Computed values

formula	space group	case	functional	remark	result
Cu3Al	Pmmn	Cu vacancy, with the a axis shorter than b	PBEsol + transition-state theory with r2SCAN vibrations	the same calculation in r2SCAN missed its lab check on diffusion in compounds	log10 Dd ∥ c (defect diffusivity in cm²/s, T = 300 °C) -9.9
the Ti vacancy on Si/Ti-terminated FeB-type TiSi(010)	-	ideal cut	PBEsol + transition-state theory with r2SCAN vibrations	the same calculation in r2SCAN missed its lab check on pure metals' adatoms; this ideal face wouldn't be stable in equilibrium	log10 D_defect (cm²/s) at 300 °C, ⊥ [001] -16.2; decimal logarithm of the thickness-weighted surface mass diffusivity δD in cm³/s at 100 °C, across [001], in the stoichiometric crystal -39.5; decimal logarithm of the thickness-weighted surface mass diffusivity δD in cm³/s at 300 °C, across [001], in the stoichiometric crystal -28.7; decimal logarithm of the thickness-weighted surface mass diffusivity δD in cm³/s at 400 °C, across [001], in the stoichiometric crystal -25.7
Ni adatom on CsCl-structured NiAl(111) with Al termination	-	ideal cut, lowest-energy termination	r2SCAN + transition-state theory with r2SCAN vibrations	this method missed its lab check on pure metals' adatoms; this ideal face wouldn't be stable in equilibrium	log10 of the defect diffusion coefficient in cm²/s at 300 °C -15.6
AlZr	Cmcm	Al_Zr–V_Zr defect complex	r2SCAN + transition-state theory with r2SCAN vibrations	this method missed its lab check on diffusion in compounds; its lowest form is Al vacancy plus 2 × Al on Zr's site; uses lower magnetic states in which it wasn't relaxed	lg D of the migrating defect in the [100] direction (a axis), D in cm² s⁻¹, 300 °C -18.4
Al4Ca	I4/mmm	point defect Ca_i	PBEsol + transition-state theory with r2SCAN vibrations	the same calculation in r2SCAN missed its lab check on diffusion in compounds; a lower path may exist	log10 Dd ∥ c (defect diffusivity in cm²/s, T = 300 °C) -10.6
vacancy on the bcc W(310) surface	-	ideal cut	RPBE + transition-state theory with r2SCAN vibrations	the same calculation in r2SCAN missed its lab check on pure metals' adatoms	log10 D_defect (cm²/s) at 300 °C, ⊥ [001] -23.0; base-10 logarithm of the surface mass-transport diffusivity δD (cm³/s) perpendicular to [001] at 100 °C -46.3; base-10 logarithm of the surface mass-transport diffusivity δD (cm³/s) perpendicular to [001] at 300 °C -33.2; base-10 logarithm of the surface mass-transport diffusivity δD (cm³/s) perpendicular to [001] at 400 °C -29.5
Al adatom on Al/Y-terminated D019 Al3Y(10-10)	-	ideal cut, lowest-energy termination	RPBE + transition-state theory with r2SCAN vibrations	the same calculation in r2SCAN missed its lab check on pure metals' adatoms	log10 D_defect (cm²/s) at 300 °C, ⊥ [001] -20.1; decimal logarithm of the thickness-weighted surface mass diffusivity δD in cm³/s at 100 °C, across [001], in the stoichiometric crystal -40.9; decimal logarithm of the thickness-weighted surface mass diffusivity δD in cm³/s at 300 °C, across [001], in the stoichiometric crystal -29.7; decimal logarithm of the thickness-weighted surface mass diffusivity δD in cm³/s at 400 °C, across [001], in the stoichiometric crystal -26.5
HfAl	Cmcm	interstitial Hf	PBEsol + transition-state theory with r2SCAN vibrations	the same calculation in r2SCAN missed its lab check on diffusion in compounds; its lowest form is Hf on Al's site plus Al interstitial	log10 Dd ∥ c (defect diffusivity in cm²/s, T = 300 °C) -12.8
Al vacancy on Al/Nb-terminated D022 Al3Nb(112)	-	ideal cut	RPBE + transition-state theory with r2SCAN vibrations	the same calculation in r2SCAN missed its lab check on pure metals' adatoms; its lowest form is Nb vacancy plus Nb on Al's site	log10 D_defect (cm²/s) at 300 °C, ⊥ [11-1] -12.5; decimal logarithm of the thickness-weighted surface mass diffusivity δD in cm³/s at 100 °C, across [11-1], in the stoichiometric crystal -43.6; decimal logarithm of the thickness-weighted surface mass diffusivity δD in cm³/s at 300 °C, across [11-1], in the stoichiometric crystal -31.5; decimal logarithm of the thickness-weighted surface mass diffusivity δD in cm³/s at 400 °C, across [11-1], in the stoichiometric crystal -28.1
NiSi	Pnma	point defect V_Si	PBEsol + transition-state theory with r2SCAN vibrations	the same calculation in r2SCAN missed its lab check on diffusion in compounds	log10 Dd ∥ c (defect diffusivity in cm²/s, T = 300 °C) -15.0
Al2Au	Fm-3m	point defect V_Au	RPBE + transition-state theory with r2SCAN vibrations	the same calculation in r2SCAN missed its lab check on diffusion in compounds	log10 of the defect diffusion coefficient in cm²/s at 300 °C -14.2
Cu_ad on Al/Cu-terminated C2/m-CuAl(100)	-	ideal cut, lowest-energy termination, cell with β = 125°	PBEsol + transition-state theory with r2SCAN vibrations	the same calculation in r2SCAN missed its lab check on pure metals' adatoms; a lower path may exist; a lower form of the defect may exist; this ideal face wouldn't be stable in equilibrium	log10 D_defect (cm²/s) at 300 °C, ⊥ [0-10] -11.3; decimal logarithm of the thickness-weighted surface mass diffusivity δD in cm³/s at 100 °C, across [0-10], in the stoichiometric crystal -35.4; decimal logarithm of the thickness-weighted surface mass diffusivity δD in cm³/s at 300 °C, across [0-10], in the stoichiometric crystal -25.8; decimal logarithm of the thickness-weighted surface mass diffusivity δD in cm³/s at 400 °C, across [0-10], in the stoichiometric crystal -23.2
IrSi	Pnma	point defect V_Ir	r2SCAN + transition-state theory with r2SCAN vibrations	this method missed its lab check on diffusion in compounds; the perfect crystal would probably distort at 0 K; a lower path may exist; the crystal distorts easily, so it may depend on the cell; an unusually small prefactor, for which the harmonic approximation is untested	log10 Dd ∥ c (defect diffusivity in cm²/s, T = 300 °C) -30.0
Mo5Si3	I4/mcm	Mo_Si–V_Si defect complex	r2SCAN + transition-state theory with r2SCAN vibrations	this method missed its lab check on diffusion in compounds; a lower path may exist	log10 of the basal-plane defect diffusion coefficient in cm²/s at 300 °C -37.4
Pd2Si	P-62m	Pd_Si–V_Si defect complex	r2SCAN + transition-state theory with r2SCAN vibrations	this method missed its lab check on diffusion in compounds; the vibrations may not be converged with the k-points; a lower path may exist; may not be converged with the cell's size; the crystal distorts easily, so it may depend on the cell; may be far off, as the crystal is nearly unstable; an unusually small prefactor, for which the harmonic approximation is untested	log10 of the basal-plane defect diffusion coefficient in cm²/s at 300 °C -20.3
aluminum adatom on a (100)-oriented, Al-terminated surface of CsCl-structure ScAl	-	ideal cut, lowest-energy termination	RPBE + transition-state theory with r2SCAN vibrations	the same calculation in r2SCAN missed its lab check on pure metals' adatoms	log10 of the defect diffusion coefficient in cm²/s at 300 °C -4.5; log10 [δ_sD_s (cm³/s)], 100 °C, stoichiometric compound -24.3; log10 [δ_sD_s (cm³/s)], 300 °C, stoichiometric compound -18.7; log10 [δ_sD_s (cm³/s)], 400 °C, stoichiometric compound -17.2
Rh vacancy at the Si-terminated RhSi(011) surface (MnP structure)	-	ideal cut, lowest-energy termination	PBEsol + transition-state theory with r2SCAN vibrations	the same calculation in r2SCAN missed its lab check on pure metals' adatoms; a lower path may exist	log10 of the surface-defect hopping diffusivity in cm²/s at 300 °C, parallel to [100] -17.8; base-10 logarithm of the surface mass-transport coefficient δD in cm³ s⁻¹ in the [100] direction at 100 °C, stoichiometric material -54.7; base-10 logarithm of the surface mass-transport coefficient δD in cm³ s⁻¹ in the [100] direction at 300 °C, stoichiometric material -38.1; base-10 logarithm of the surface mass-transport coefficient δD in cm³ s⁻¹ in the [100] direction at 400 °C, stoichiometric material -33.5
TiSi2	Cmcm	interstitial Si	PBEsol + transition-state theory with r2SCAN vibrations	the same calculation in r2SCAN missed its lab check on diffusion in compounds	log10 Dd ∥ c (defect diffusivity in cm²/s, T = 300 °C) -10.5
Al2Sc	Fd-3m	Al on Sc's site paired with one Sc vacancy	PBEsol + transition-state theory with r2SCAN vibrations	the same calculation in r2SCAN missed its lab check on diffusion in compounds	log10 of the defect diffusion coefficient in cm²/s at 300 °C -12.3
Si adatom on the mixed Hf/Si-terminated HfSi(110) surface (FeB structure)	-	ideal cut	RPBE + transition-state theory with r2SCAN vibrations	the same calculation in r2SCAN missed its lab check on pure metals' adatoms; another, rearranged cut of this plane is lower; this ideal face wouldn't be stable in equilibrium	log10 of the surface-defect hopping diffusivity in cm²/s at 300 °C, parallel to [001] -12.7
Al3Ni2	P-3m1	point defect V_Ni	PBEsol + transition-state theory with r2SCAN vibrations	the same calculation in r2SCAN missed its lab check on diffusion in compounds	log10 of the basal-plane defect diffusion coefficient in cm²/s at 300 °C -22.8
the Al adatom on Al-terminated CsCl-type OsAl(100)	-	ideal cut, lowest-energy termination	RPBE + transition-state theory with r2SCAN vibrations	the same calculation in r2SCAN missed its lab check on pure metals' adatoms; uses lower magnetic states in which it wasn't relaxed	log10 of the defect diffusion coefficient in cm²/s at 300 °C -6.8; log10 [δ_sD_s (cm³/s)], 100 °C, stoichiometric compound -31.5; log10 [δ_sD_s (cm³/s)], 300 °C, stoichiometric compound -23.6; log10 [δ_sD_s (cm³/s)], 400 °C, stoichiometric compound -21.4
the Al vacancy on Al/Li-terminated L12 Al3Li(111)	-	top atoms shifted to the lowest form found in the cut's own cell	PBEsol + transition-state theory with r2SCAN vibrations	the same calculation in r2SCAN missed its lab check on pure metals' adatoms; its lowest form is Al vacancy plus Li on Al's site plus Al on Li's site; a lower form of the defect may exist; this form of the face wouldn't be stable in equilibrium	log10 D_defect (cm²/s) at 300 °C, ⊥ [10-1] -7.3; decimal logarithm of the thickness-weighted surface mass diffusivity δD in cm³/s at 100 °C, across [10-1], in the stoichiometric crystal -22.8; decimal logarithm of the thickness-weighted surface mass diffusivity δD in cm³/s at 300 °C, across [10-1], in the stoichiometric crystal -18.3; decimal logarithm of the thickness-weighted surface mass diffusivity δD in cm³/s at 400 °C, across [10-1], in the stoichiometric crystal -17.1
Al adatom on Al/Ta-terminated D022 Al3Ta(112)	-	ideal cut	RPBE + transition-state theory with r2SCAN vibrations	the same calculation in r2SCAN missed its lab check on pure metals' adatoms; uses lower magnetic states in which it wasn't relaxed	log10 of the surface-defect hopping diffusivity in cm²/s at 300 °C, parallel to [11-1] -3.8; base-10 logarithm of the surface mass-transport coefficient δD in cm³ s⁻¹ in the [11-1] direction at 100 °C, stoichiometric material -20.1; base-10 logarithm of the surface mass-transport coefficient δD in cm³ s⁻¹ in the [11-1] direction at 300 °C, stoichiometric material -16.5; base-10 logarithm of the surface mass-transport coefficient δD in cm³ s⁻¹ in the [11-1] direction at 400 °C, stoichiometric material -15.5